DFT results

(11-20)-oriented In₂Ga₂STe₃ surface in R3m, 10.4 Å thick layer by GGA-PBEsol -> work function 4.48 eV
Sr₄Au₅Ge₃ in Cm, In-for-Au substitution (site 4 of 5), on 1 of 15 sublattice sites by r²SCAN -> lattice parameter a 11.18 Å, lattice parameter b 4.648 Å, lattice constant c 11.16 Å, mean dopant-site bond length (CN = 3) 2.771 Å, relative change in volume per atom 0.964 %